Calculated properties

LDA run on Sn2SiGeO8 (space group Immm) (remark: doubtful: it includes the strain energy of another functional's geometry) finished: excess enthalpy over a mechanical mixture of Cmmm SnGeO4 and Cmmm SnSiO4 = 2.762 meV per atom